Calculated properties

| crystal | functional | remark | distance to the nearest Ta atom (at its lowest site) [Å] | height above the clean surface's outermost atom (at its lowest site) [Å] | Bader charge (at its lowest site) [e] | magnitude of its Hirshfeld spin moment (at its lowest site) [μB] |
|---|---|---|---|---|---|---|
| single adatom of Ru on Ta(110) with one quarter of its top-layer sites taken by Pt | r2SCAN+rVV10 | the added element's arrangement is assumed | 2.38 | 1.36 | -0.79 | 0.30 |